{"formula": "K2CdSbH", "sg": "P21/m, monoclinic", "xc": "r2SCAN+rVV10", "per-atom electron population of the occupied K(3p) states": 6.0, "DOS-weighted average of E − E_VBM over occupied K 3p states [eV]": -14.74, "per-atom electron population of the occupied Cd(4d) states": 10, "DOS-weighted average of E − E_VBM over occupied Cd 4d states [eV]": -8.60, "per-atom electron population of the occupied Sb(5s) states": 1.8, "DOS-weighted average of E − E_VBM over occupied Sb 5s states [eV]": -8.34}
{"formula": "Sr3PtGa3Ge2", "sg": "P-62m, hexagonal", "xc": "DFT (r2SCAN)", "per-atom electron population of the occupied Pt(5d) states": 9.1, "occupied Pt 5d band center relative to the Fermi level [eV]": -3.09, "per-atom electron population of the occupied Ga(4s) states": 1.3, "occupied Ga 4s band center relative to the Fermi level [eV]": -6.06, "per-atom electron population of the occupied Ga(4p) states": 2.3, "occupied Ga 4p band center relative to the Fermi level [eV]": -2.81}
{"formula": "TmRh4Ge2", "sg": "Pnma, orthorhombic", "xc": "DFT (r2SCAN)", "per-atom electron population of the occupied Tm(5d) states": 2.0, "occupied Tm 5d band center relative to the Fermi level [eV]": -3.13, "per-atom electron population of the occupied Rh(4d) states": 8.4, "occupied Rh 4d band center relative to the Fermi level [eV]": -2.66, "per-atom electron population of the occupied Ge(4s) states": 1.3, "occupied Ge 4s band center relative to the Fermi level [eV]": -9.85}
{"formula": "Ni12RhGe3", "sg": "P4/mmm, tetragonal", "xc": "DFT (r2SCAN)", "per-atom electron population of the occupied Ge(4p) states": 3.1, "occupied Ge 4p band center relative to the Fermi level [eV]": -4.99}
{"formula": "LaPtGa", "sg": "P-6m2", "xc": "DFT (r2SCAN)", "per-atom electron population of the occupied La(5d) states": 2.0, "occupied La 5d band center relative to the Fermi level [eV]": -2.72, "per-atom electron population of the occupied La(4f) states": 0.2, "occupied La 4f band center relative to the Fermi level [eV]": -1.88, "per-atom electron population of the occupied Pt(5d) states": 9.0, "occupied Pt 5d band center relative to the Fermi level [eV]": -3.35}
{"formula": "Sr2Pd4Ga3Ge", "sg": "P-4m2", "xc": "DFT (r2SCAN)", "per-atom electron population of the occupied Pd(4d) states": 9.3, "occupied Pd 4d band center relative to the Fermi level [eV]": -3.39, "per-atom electron population of the occupied Ga(4s) states": 1.4, "occupied Ga 4s band center relative to the Fermi level [eV]": -6.44, "per-atom electron population of the occupied Ga(4p) states": 2.2, "occupied Ga 4p band center relative to the Fermi level [eV]": -2.69}
{"formula": "MgAg2Ga8", "sg": "C2/m, monoclinic", "xc": "DFT (r2SCAN)", "per-atom electron population of the occupied Ag(4d) states": 9.8, "occupied Ag 4d band center relative to the Fermi level [eV]": -5.39, "per-atom electron population of the occupied Ga(4s) states": 1.2, "occupied Ga 4s band center relative to the Fermi level [eV]": -5.84, "per-atom electron population of the occupied Ga(4p) states": 2.1, "occupied Ga 4p band center relative to the Fermi level [eV]": -3.58}
{"formula": "Sr5MgGa4", "sg": "P4/mmm", "xc": "DFT (r2SCAN)", "per-atom electron population of the occupied Ga(4s) states": 1.7, "occupied Ga 4s band center relative to the Fermi level [eV]": -5.71, "per-atom electron population of the occupied Ga(4p) states": 2.7, "occupied Ga 4p band center relative to the Fermi level [eV]": -1.13}